At the RPBE ΔSCF on r²SCAN+rVV10 geometries level, a surface Mo atom (bonded to 10 Mo, and to Cl of the adsorbate; 0.1 Å above the adsorbate-free surface's top heavy atom; one of 2 alike) beside intact adsorbed SiMeCl3 on adsorbate-free Mo (110) facet (coverage = 0.89/nm2) (remark: its lab check passed, but had no case like this; at best metastable, as a reacted form is lower) shows an E_B(Mo 3d5/2) (E_F = 0, calibrated to one experimental line) of 227.72 eV and a Mo 3d5/2 chemical shift referenced to the substrate's own Mo 3d5/2 line of -0.18 eV.